Formula, Symmetry, Case, Method, WF [eV]
TiPdZnAl, F-43m, "(110)-oriented surface, thickness t = 4.4 Å", MS-PBEl, 4.33
Nb2Co3Zn2, R-3m, "(0001)-oriented surface, thickness t = 6.3 Å", BLYP, 3.46